First-principles data

HfNbS$_{4}$Se$_{4}$Sn$_{2}$ (P-1, No. 2) was studied in r2SCAN+D3(BJ), where its ΔH$_{f}$ equals -0.9 eV atom⁻¹.
Within PBEsol, F$_{6}$MgTi (Fm-3m, No. 225) is found to have a ΔH$_{f}$ of -3.5 eV atom⁻¹.
Within rSCAN, BrCl$_{4}$ITl$_{2}$Zr (Cm, No. 8) (remark: doubtful: it includes the strain energy of another functional's geometry) is found to have a ΔH$_{f}$ of -1.6 eV atom⁻¹.
Within r2SCAN, CsRbTe (F-43m, No. 216) is found to have a ΔH$_{f}$ of -1.2 eV atom⁻¹.
AuInLiSc (F-43m, No. 216) was studied in PET-MAD-S 1.6 (machine-learned potential), where its ΔH$_{f}$ equals -0.6 eV atom⁻¹.
HfAgZn (P4/nmm) was studied in HSE06 (remark: doubtful: it includes the strain energy of another functional's geometry), where its ΔH$_{f}$ equals -0.1 eV atom⁻¹.
Within AM05, Ag$_{2}$CaNi$_{2}$Si$_{4}$Sr (C222, No. 21) is found to have a ΔH$_{f}$ of -0.4 eV atom⁻¹.
AgIK$_{2}$O (P4/mmm, No. 123) was studied in LDA (remark: doubtful: it includes the strain energy of another functional's geometry), where its ΔH$_{f}$ equals -1.2 eV atom⁻¹.
Pt$_{5}$Zn$_{3}$ (R-3m, No. 166) was studied in optB88-vdW, where its ΔH$_{f}$ equals -0.4 eV atom⁻¹.
Within optB88-vdW, S$_{5}$Te$_{3}$V$_{4}$ (P3m1, No. 156) (remark: doubtful: it includes the strain energy of another functional's geometry) is found to have a ΔH$_{f}$ of -0.7 eV atom⁻¹.
Al$_{2}$S$_{4}$Zn (P-42m, No. 111) was studied in r2SCAN+D3(BJ) (remark: doubtful: it includes the strain energy of another functional's geometry), where its ΔH$_{f}$ equals -1.3 eV atom⁻¹.
Within mBEEF, O$_{12}$TeY$_{6}$ (R-3, No. 148) (remark: doubtful: it includes the strain energy of another functional's geometry) is found to have a ΔH$_{f}$ of -3.5 eV atom⁻¹.
Within AM05, AlAs$_{5}$Ga$_{2}$In$_{2}$ (Imm2, No. 44) (remark: doubtful: it includes the strain energy of another functional's geometry) is found to have a ΔH$_{f}$ of -0.3 eV atom⁻¹.
Within PBEsol, Lu$_{4}$O (Pm-3m, No. 221) is found to have a ΔH$_{f}$ of -1.1 eV atom⁻¹.
Within PET-OMAD-S (machine-learned potential), Al$_{2}$SiTe (I-42d, No. 122) is found to have a ΔH$_{f}$ of -0.1 eV atom⁻¹.
Within HSE06, AlGaNiZn (F-43m, No. 216) (remark: doubtful: it includes the strain energy of another functional's geometry) is found to have a ΔH$_{f}$ of -0.1 eV atom⁻¹.